First-principles data

With r2SCAN meta-GGA, we obtain for Sn on Ga's site with added H near the interface of amorphous Al2O3 on amorphous InGa3Zn2O8 (0.7 Å into the amorphous InGa3Zn2O8 from interface 1) (remark: one site in one model; not checked against measurements) an energy to release H to an interstitial site 5.5 Å into amorphous InGa3Zn2O8, Fermi level at the CBM of amorphous InGa3Zn2O8 of -0.10 eV.